{"formula": "Si(CH3)4 + HI → SiI(CH3)3 + CH4 (gas-phase protonolysis)", "xc": "transition-state theory with Eckart tunneling on r²SCAN-D4//ωB97X-D3(BJ)", "remark": "the same calculation in ωB97M-V missed its lab check on rates", "log10 of the rate constant in cm³ molecule⁻¹ s⁻¹ (100 °C, high-pressure limit)": -30.4, "log10 of the rate constant in cm³ molecule⁻¹ s⁻¹ (200 °C, high-pressure limit)": -26.7, "log10 of the rate constant in cm³ molecule⁻¹ s⁻¹ (300 °C, high-pressure limit)": -24.2, "log10 of the rate constant in cm³ molecule⁻¹ s⁻¹ (400 °C, high-pressure limit)": -22.5}
{"formula": "gas-phase oxidative addition of SiH2Cl2 to Ir(Me-amd)(CO)2 to give IrH(Me-amd)(SiHCl2)(CO)2", "case": "Me-amd: N,N'-dimethylacetamidinate", "xc": "transition-state theory with Eckart tunneling on PBE0-D3(BJ)//ωB97X-D3(BJ)", "remark": "the same calculation in ωB97M-V missed its lab check on rates; may be far slower at low pressure", "log10 of the rate constant in cm³ molecule⁻¹ s⁻¹ (100 °C, high-pressure limit)": -18.3, "log10 of the rate constant in cm³ molecule⁻¹ s⁻¹ (200 °C, high-pressure limit)": -17.7, "log10 of the rate constant in cm³ molecule⁻¹ s⁻¹ (300 °C, high-pressure limit)": -17.3, "log10 of the rate constant in cm³ molecule⁻¹ s⁻¹ (400 °C, high-pressure limit)": -17.0}
{"formula": "protolytic cleavage of a ligand from VCl4 by (CH3)3CNH2 yielding V((CH3)3CNH)Cl3 and HCl in the gas phase", "xc": "transition-state theory with Eckart tunneling on PW6B95-D3(BJ)//ωB97X-D3(BJ)", "remark": "the same calculation in ωB97M-V missed its lab check on rates", "log10 of the rate constant in cm³ molecule⁻¹ s⁻¹ (100 °C, high-pressure limit)": -19.9, "log10 of the rate constant in cm³ molecule⁻¹ s⁻¹ (200 °C, high-pressure limit)": -18.8, "log10 of the rate constant in cm³ molecule⁻¹ s⁻¹ (300 °C, high-pressure limit)": -18.1, "log10 of the rate constant in cm³ molecule⁻¹ s⁻¹ (400 °C, high-pressure limit)": -17.6}
{"formula": "Sn(CH3)3Cl + Al(CH3)3 → Sn(CH3)4 + Al(CH3)2Cl (gas-phase ligand exchange)", "xc": "transition-state theory with Eckart tunneling on PBE0-D3(BJ)//ωB97X-D3(BJ)", "remark": "not checked against measurements", "log10 of the rate constant in cm³ molecule⁻¹ s⁻¹ (100 °C, high-pressure limit)": -17.5, "log10 of the rate constant in cm³ molecule⁻¹ s⁻¹ (200 °C, high-pressure limit)": -17.0, "log10 of the rate constant in cm³ molecule⁻¹ s⁻¹ (300 °C, high-pressure limit)": -16.6, "log10 of the rate constant in cm³ molecule⁻¹ s⁻¹ (400 °C, high-pressure limit)": -16.3}
{"formula": "SnCl4 + H2O2 → Sn(OOH)Cl3 + HCl (gas-phase protonolysis)", "xc": "transition-state theory with Eckart tunneling on CCSD(T)//ωB97X-D3(BJ)", "remark": "the same calculation in ωB97M-V missed its lab check on rates; its basis overbinds saddles with such heavy atoms, so the barrier is probably too low", "log10 of the rate constant in cm³ molecule⁻¹ s⁻¹ (100 °C, high-pressure limit)": -23.3, "log10 of the rate constant in cm³ molecule⁻¹ s⁻¹ (200 °C, high-pressure limit)": -21.2, "log10 of the rate constant in cm³ molecule⁻¹ s⁻¹ (300 °C, high-pressure limit)": -19.8, "log10 of the rate constant in cm³ molecule⁻¹ s⁻¹ (400 °C, high-pressure limit)": -18.8}
{"formula": "gas-phase oxidative addition of N2H4 to Rh(CH2CHCH2)(CO) to form Rh(CH2CHCH2)(NH2)2(CO)", "xc": "transition-state theory with Eckart tunneling on PW6B95-D3(BJ)//ωB97X-D3(BJ)", "remark": "the same calculation in ωB97M-V missed its lab check on rates; spin-contaminated; may be far slower at low pressure", "log10 of the rate constant in cm³ molecule⁻¹ s⁻¹ (100 °C, high-pressure limit)": -24.5, "log10 of the rate constant in cm³ molecule⁻¹ s⁻¹ (200 °C, high-pressure limit)": -22.4, "log10 of the rate constant in cm³ molecule⁻¹ s⁻¹ (300 °C, high-pressure limit)": -21.0, "log10 of the rate constant in cm³ molecule⁻¹ s⁻¹ (400 °C, high-pressure limit)": -19.9}
{"formula": "the gas-phase silylation NbI5 + SiHCl3 → Nb(SiCl3)I4 + HI", "xc": "transition-state theory with Eckart tunneling on PBE0-D3(BJ)//ωB97X-D3(BJ)", "remark": "not checked against measurements", "log10 of the rate constant in cm³ molecule⁻¹ s⁻¹ (100 °C, high-pressure limit)": -28.1, "log10 of the rate constant in cm³ molecule⁻¹ s⁻¹ (200 °C, high-pressure limit)": -25.6, "log10 of the rate constant in cm³ molecule⁻¹ s⁻¹ (300 °C, high-pressure limit)": -24.0, "log10 of the rate constant in cm³ molecule⁻¹ s⁻¹ (400 °C, high-pressure limit)": -22.8}
{"formula": "Si(NH2)(OCH3)3 + NH3 → Si(NH2)2(OCH3)2 + CH3OH (gas-phase protonolysis)", "xc": "transition-state theory with Eckart tunneling on PW6B95-D3(BJ)//ωB97X-D3(BJ)", "remark": "the same calculation in ωB97M-V missed its lab check on rates", "log10 of the rate constant in cm³ molecule⁻¹ s⁻¹ (100 °C, high-pressure limit)": -29.8, "log10 of the rate constant in cm³ molecule⁻¹ s⁻¹ (200 °C, high-pressure limit)": -26.7, "log10 of the rate constant in cm³ molecule⁻¹ s⁻¹ (300 °C, high-pressure limit)": -24.5, "log10 of the rate constant in cm³ molecule⁻¹ s⁻¹ (400 °C, high-pressure limit)": -23.0}
{"formula": "SiH2I2 + HBr → SiH2BrI + HI (gas-phase protonolysis)", "xc": "transition-state theory with Eckart tunneling on r²SCAN-D4//ωB97X-D3(BJ)", "remark": "the same calculation in ωB97M-V missed its lab check on rates", "log10 of the rate constant in cm³ molecule⁻¹ s⁻¹ (100 °C, high-pressure limit)": -31.4, "log10 of the rate constant in cm³ molecule⁻¹ s⁻¹ (200 °C, high-pressure limit)": -27.5, "log10 of the rate constant in cm³ molecule⁻¹ s⁻¹ (300 °C, high-pressure limit)": -24.9, "log10 of the rate constant in cm³ molecule⁻¹ s⁻¹ (400 °C, high-pressure limit)": -23.0}
{"formula": "SiBr4 + CH3C(O)OH → SiBr3OC(CH3)(O) + HBr (gas-phase protonolysis)", "xc": "transition-state theory with Eckart tunneling on PBE0-D3(BJ)//ωB97X-D3(BJ)", "remark": "the same calculation in ωB97M-V missed its lab check on rates; part of the path wasn't followed, so the barrier may be higher", "log10 of the rate constant in cm³ molecule⁻¹ s⁻¹ (100 °C, high-pressure limit)": -22.3, "log10 of the rate constant in cm³ molecule⁻¹ s⁻¹ (200 °C, high-pressure limit)": -20.8, "log10 of the rate constant in cm³ molecule⁻¹ s⁻¹ (300 °C, high-pressure limit)": -19.8, "log10 of the rate constant in cm³ molecule⁻¹ s⁻¹ (400 °C, high-pressure limit)": -19.0}
{"formula": "MoH3Cl + H2 → MoH4 + HCl (gas-phase protonolysis)", "xc": "transition-state theory with Eckart tunneling on r²SCAN-D4//ωB97X-D3(BJ)", "remark": "the same calculation in ωB97M-V missed its lab check on rates", "log10 of the rate constant in cm³ molecule⁻¹ s⁻¹ (100 °C, high-pressure limit)": -30.8, "log10 of the rate constant in cm³ molecule⁻¹ s⁻¹ (200 °C, high-pressure limit)": -26.4, "log10 of the rate constant in cm³ molecule⁻¹ s⁻¹ (300 °C, high-pressure limit)": -23.5, "log10 of the rate constant in cm³ molecule⁻¹ s⁻¹ (400 °C, high-pressure limit)": -21.5}
{"formula": "the gas-phase protolysis Pt(CH3)2CpCl + HCl → Pt(CH3)CpCl2 + CH4", "xc": "transition-state theory with Eckart tunneling on PW6B95-D3(BJ)//ωB97X-D3(BJ)", "remark": "the same calculation in ωB97M-V missed its lab check on rates", "log10 of the rate constant in cm³ molecule⁻¹ s⁻¹ (100 °C, high-pressure limit)": -31.8, "log10 of the rate constant in cm³ molecule⁻¹ s⁻¹ (200 °C, high-pressure limit)": -27.9, "log10 of the rate constant in cm³ molecule⁻¹ s⁻¹ (300 °C, high-pressure limit)": -25.3, "log10 of the rate constant in cm³ molecule⁻¹ s⁻¹ (400 °C, high-pressure limit)": -23.5}
{"formula": "gas-phase protolysis Ni(EtCp)2 + HCOOH → Ni(EtCp)(HCOO) + EtCpH", "case": "EtCpH: 1-ethylcyclopentadiene", "xc": "transition-state theory with Eckart tunneling on ωB97M-V//ωB97X-D3(BJ)", "remark": "this method missed its lab check on rates", "log10 of the rate constant in cm³ molecule⁻¹ s⁻¹ (100 °C, high-pressure limit)": -23.5, "log10 of the rate constant in cm³ molecule⁻¹ s⁻¹ (200 °C, high-pressure limit)": -21.9, "log10 of the rate constant in cm³ molecule⁻¹ s⁻¹ (300 °C, high-pressure limit)": -20.7, "log10 of the rate constant in cm³ molecule⁻¹ s⁻¹ (400 °C, high-pressure limit)": -19.8}
{"formula": "gas-phase reaction Hf(CH3)2Cp2 + HOSiH2OSiH2OH → Hf(OSiH2OSiH2OH)(CH3)Cp2 + CH4", "case": "path: direct proton transfer from the second OH; second reactant: a molecular model of a pair of neighbouring silanols; surface modeled: silica", "xc": "transition-state theory with Eckart tunneling on ωB97M-V//ωB97X-D3(BJ)", "remark": "not checked against measurements", "log10 of the rate constant in cm³ molecule⁻¹ s⁻¹ (100 °C, high-pressure limit)": -18.8, "log10 of the rate constant in cm³ molecule⁻¹ s⁻¹ (200 °C, high-pressure limit)": -18.6, "log10 of the rate constant in cm³ molecule⁻¹ s⁻¹ (300 °C, high-pressure limit)": -18.4, "log10 of the rate constant in cm³ molecule⁻¹ s⁻¹ (400 °C, high-pressure limit)": -18.3}
{"formula": "MoI4 + Zn(C2H5)2 → Mo(C2H5)I3 + Zn(C2H5)I (gas-phase ligand exchange)", "xc": "transition-state theory with Eckart tunneling on r²SCAN-D4//ωB97X-D3(BJ)", "remark": "not checked against measurements; overstated, as the saddle lies below the reactants", "log10 of the rate constant in cm³ molecule⁻¹ s⁻¹ (100 °C, high-pressure limit)": -15.7, "log10 of the rate constant in cm³ molecule⁻¹ s⁻¹ (200 °C, high-pressure limit)": -15.7, "log10 of the rate constant in cm³ molecule⁻¹ s⁻¹ (300 °C, high-pressure limit)": -15.7, "log10 of the rate constant in cm³ molecule⁻¹ s⁻¹ (400 °C, high-pressure limit)": -15.7}
{"formula": "gas-phase protolysis WHCp2(OH) + H2O → WCp2(OH)2 + H2", "xc": "transition-state theory with Eckart tunneling on PBE0-D3(BJ)//ωB97X-D3(BJ)", "remark": "the same calculation in ωB97M-V missed its lab check on rates", "log10 of the rate constant in cm³ molecule⁻¹ s⁻¹ (100 °C, high-pressure limit)": -38.7, "log10 of the rate constant in cm³ molecule⁻¹ s⁻¹ (200 °C, high-pressure limit)": -33.2, "log10 of the rate constant in cm³ molecule⁻¹ s⁻¹ (300 °C, high-pressure limit)": -29.6, "log10 of the rate constant in cm³ molecule⁻¹ s⁻¹ (400 °C, high-pressure limit)": -27.1}